{"formula": "palladium bismuth arsenide (Pd₄BiAs₃)", "sg": "Imm2", "xc": "PET-MAD-S 1.6 (machine-learned potential)", "shear modulus (Hill average) [GPa]": 23.84, "Young's modulus (Hill average) [GPa]": 66.69, "Poisson's ratio (Hill average)": 0.399, "longitudinal speed of sound in a polycrystal [km/s]": 3.824, "transverse speed of sound in a polycrystal [km/s]": 1.569, "elastic Debye temperature [K]": 200.2}
{"formula": "InGa3BP5", "sg": "R3m", "xc": "GGA-PBEsol", "shear modulus (Hill average) [GPa]": 48.50, "Young's modulus (Hill average) [GPa]": 122.7, "elastic constant C11 [GPa]": 147.9, "elastic constant C12 [GPa]": 54.78, "elastic constant C13 [GPa]": 45.59, "elastic constant C33 [GPa]": 199.5}